Simulation summary

When the second intermediate in the aqueous oxidation of the Ge-Si bond of Ge(SiH3)2(OH)-SiH3 (a cluster model of SiGe) by H2O2 (3 further explicit waters, etchant at 1 mol/L, multistep oxidation; at this point: with the bond broken and nothing in its place) is calculated with B3LYP-D4/C-PCM, the Ge-Si bond distance (bond to the leaving group) is 4.181 Å.

When the reaction intermediate for Ge–Si bond cleavage by OH⁻ in the SiGe cluster model GeH₃-SiH₃ in aqueous solution (3 further explicit waters, etchant at 1 mol/L, direct path with no adduct; at this point: with the bond broken and a new group on the center) is calculated with B3LYP-D4/C-PCM, the Ge-Si bond distance (bond to the leaving group) is 4.490 Å, the new Ge–O bond length is 1.824 Å and the entering group–reaction centre–leaving group bond angle is 39 °.

When the second reaction intermediate of Ge-Si bond breaking in the wet etching of SiGe by aqueous HF₂⁻ (cluster model GeF₃-SiH₃) (3 further explicit waters, etchant at 1 mol/L, associative path; at this point: adduct) is calculated with B3LYP-D4/C-PCM, the Ge-Si bond distance (bond to the leaving group) is 2.401 Å.

We ran B3LYP-D4/C-PCM on the second intermediate in the aqueous cleavage of the Ge-Si bond of Ge(OSiH3)3-SiH3 (a cluster model of SiGe under its native oxide) by HF2⁻ (3 further explicit waters, etchant at 1 mol/L, associative path; at this point: adduct) and found that its Ge-Si bond distance (bond to the leaving group) is 2.409 Å.

We ran B3LYP-D4/C-PCM on the intermediate in the aqueous oxidation of the Ge-Si bond of Ge(SiH3)(OH)2-SiH3 (a cluster model of SiGe) by ClO⁻ (3 further explicit waters, etchant at 1 mol/L, multistep oxidation; at this point: with the bond whole) and found that its Ge-Si bond distance (bond to the leaving group) is 2.447 Å.

When the third intermediate in the aqueous cleavage of the Ge-Si bond of GeH2(OH)-SiH3 (a cluster model of SiGe) by F⁻ (3 further explicit waters, etchant at 1 mol/L, associative path; at this point: with the bond broken and a new group on the center) is calculated with B3LYP-D4/C-PCM, the Ge-Si bond distance (bond to the leaving group) is 4.453 Å, the new Ge–F bond length is 1.848 Å and the entering group–reaction centre–leaving group bond angle is 129 °.

When the first transition state in the aqueous oxidation of the Ge-Si bond of Ge(SiH3)(OH)2-SiH3 (a cluster model of SiGe) by peracetic acid (3 further explicit waters, etchant at 1 mol/L, multistep oxidation; at this point: Ge-O forms and 3 H transfers) is calculated with B3LYP-D4/C-PCM, the Ge-Si bond distance (bond to the leaving group) is 2.398 Å, the absolute value of the imaginary frequency is 193 cm-1, the d(Ge–O) of the forming bond is 2.669 Å and the angle between the forming bond and the leaving-group bond is 83 °.

When the first transition state in the aqueous cleavage of the Ge-Si bond of Ge(OH)3-SiH3 (a cluster model of SiGe) by F⁻ (3 further explicit waters, etchant at 1 mol/L, associative path; at this point: Ge-F forms) is calculated with B3LYP-D4/C-PCM, the Ge-Si bond distance (bond to the leaving group) is 2.375 Å, the absolute value of the imaginary frequency is 71 cm-1, the d(Ge–F) of the forming bond is 2.468 Å and the angle between the forming bond and the leaving-group bond is 73 °.

We ran B3LYP-D4/C-PCM on the first intermediate in the aqueous oxidation of the Ge-Si bond of GeH(SiH3)F-SiH3 (a cluster model of SiGe) by H2O2 (3 further explicit waters, etchant at 1 mol/L, multistep oxidation; at this point: with the bond whole) and found that its Ge-Si bond distance (bond to the leaving group) is 2.670 Å.

We ran B3LYP-D4/C-PCM on the first intermediate in the aqueous cleavage of the Ge-Si bond of GeH2(OH)-SiH3 (a cluster model of SiGe) by F⁻ (3 further explicit waters, etchant at 1 mol/L, associative path; at this point: adduct) and found that its Ge-Si bond distance (bond to the leaving group) is 2.384 Å, its new Ge–F bond length is 2.203 Å and its entering group–reaction centre–leaving group bond angle is 80 °.

We ran B3LYP-D4/C-PCM on the reaction intermediate for Ge–Si bond cleavage by OH⁻ in the SiGe cluster model Ge(SiH₃)F₂-SiH₃ in aqueous solution (3 further explicit waters, etchant at 1 mol/L, associative path; at this point: adduct) and found that its Ge-Si bond distance (bond to the leaving group) is 2.402 Å, its new Ge–O bond length is 1.848 Å and its entering group–reaction centre–leaving group bond angle is 119 °.

We ran B3LYP-D4/C-PCM on aqueous GeH-Si at a corner of a ten-atom cage cut from silicon and capped with H, as on a (111) face, with Si elsewhere (bond at the dash intact, prior to any attack) and found that its Ge-Si bond distance (bond to the leaving group) is 2.395 Å.

We ran B3LYP-D4/C-PCM on the first intermediate in the aqueous oxidation of the Ge-Si bond of GeH(GeH3)(SiH3)-SiH3 (a cluster model of SiGe) by HO2⁻ (3 further explicit waters, etchant at 1 mol/L, multistep oxidation; at this point: with the bond whole) and found that its Ge-Si bond distance (bond to the leaving group) is 2.638 Å.

We ran B3LYP-D4/C-PCM on TS2 of the aqueous Ge(SiH₃)(OH)₂-SiH₃ + F⁻ reaction (Ge–Si cleavage, cluster model of SiGe) (3 further explicit waters, etchant at 1 mol/L, associative path; at this point: Ge-Si breaks) and found that its Ge-Si bond distance (bond to the leaving group) is 3.690 Å and its absolute value of the imaginary frequency is 39 cm-1.

When the third transition state in the aqueous oxidation of the Ge-Si bond of Ge(OH)3-SiH3 (a cluster model of SiGe) by peracetic acid (3 further explicit waters, etchant at 1 mol/L, multistep oxidation; at this point: Ge-Si breaks) is calculated with B3LYP-D4/C-PCM, the Ge-Si bond distance (bond to the leaving group) is 2.542 Å and the absolute value of the imaginary frequency is 141 cm-1.

We ran B3LYP-D4/C-PCM on the transition state in the aqueous cleavage of the Ge-Si bond of Ge(SiH3)(OH)2-SiH3 (a cluster model of SiGe) by water (helped by HF) (3 further explicit waters, etchant at 1 mol/L, direct path with no adduct; at this point: Ge-O forms, Ge-Si breaks and H transfer) and found that its Ge-Si bond distance (bond to the leaving group) is 3.540 Å, its absolute value of the imaginary frequency is 51 cm-1, its d(Ge–O) of the forming bond is 1.830 Å and its angle between the forming bond and the leaving-group bond is 68 °.

When the TS2 structure on the Ge–Si cleavage pathway of Ge(SiH₃)(OH)₂-SiH₃ (a molecular model of SiGe) reacting with H₃PO₄ in water (3 further explicit waters, etchant at 1 mol/L, direct path with no adduct; at this point: 2 H transfers) is calculated with B3LYP-D4/C-PCM, the Ge-Si bond distance (bond to the leaving group) is 4.413 Å and the absolute value of the imaginary frequency is 1120 cm-1.

We ran B3LYP-D4/C-PCM on the third transition state in the aqueous cleavage of the Ge-Si bond of Ge(OH)3-SiH3 (a cluster model of SiGe) by HF2⁻ (3 further explicit waters, etchant at 1 mol/L, associative path; at this point: 2 H transfers) and found that its Ge-Si bond distance (bond to the leaving group) is 4.572 Å and its absolute value of the imaginary frequency is 1186 cm-1.

We ran B3LYP-D4/C-PCM on the transition state in the aqueous cleavage of the Ge-Si bond of Ge(SiH3)3-SiH3 (a cluster model of SiGe) by water (3 further explicit waters, in pure water, direct path with no adduct; at this point: Ge-O forms, Ge-Si breaks and H transfer) and found that its Ge-Si bond distance (bond to the leaving group) is 3.791 Å, its absolute value of the imaginary frequency is 58 cm-1, its d(Ge–O) of the forming bond is 3.203 Å and its angle between the forming bond and the leaving-group bond is 56 °.

We ran B3LYP-D4/C-PCM on the third transition state in the aqueous cleavage of the Ge-Si bond of GeH(SiH3)F-SiH3 (a cluster model of SiGe) by F⁻ (3 further explicit waters, etchant at 1 mol/L, associative path; at this point: H transfer) and found that its Ge-Si bond distance (bond to the leaving group) is 4.145 Å and its absolute value of the imaginary frequency is 1069 cm-1.

We ran B3LYP-D4/C-PCM on the fourth transition state in the aqueous oxidation of the Ge-Si bond of GeH(OH)2-SiH3 (a cluster model of SiGe) by H2O2 (3 further explicit waters, etchant at 1 mol/L, multistep oxidation; at this point: Si-O breaks and 3 H transfers) and found that its Ge-Si bond distance (bond to the leaving group) is 4.376 Å and its absolute value of the imaginary frequency is 609 cm-1.

We ran B3LYP-D4/C-PCM on the first intermediate in the aqueous oxidation of the Ge-Si bond of Ge(SiH3)(OH)2-SiH3 (a cluster model of SiGe) by HO2⁻ (2 further explicit waters, etchant at 1 mol/L, multistep oxidation; at this point: adduct) and found that its Ge-Si bond distance (bond to the leaving group) is 2.400 Å.

When the intermediate in the aqueous oxidation of the Ge-Si bond of Ge(SiH3)(OH)2-SiH3 (a cluster model of SiGe) by HO2⁻ (6 further explicit waters, etchant at 1 mol/L, multistep oxidation; at this point: with the bond whole) is calculated with B3LYP-D4/C-PCM, the Ge-Si bond distance (bond to the leaving group) is 2.445 Å.

When the third transition state in the aqueous oxidation of the Ge-Si bond of Ge(SiH3)(OH)2-SiH3 (a cluster model of SiGe) by H2O2 with F⁻ (3 further explicit waters, etchant at 1 mol/L, its parts already together, multistep oxidation; at this point: Si-F breaks) is calculated with B3LYP-D4/C-PCM, the Ge-Si bond distance (bond to the leaving group) is 5.916 Å and the absolute value of the imaginary frequency is 100 cm-1.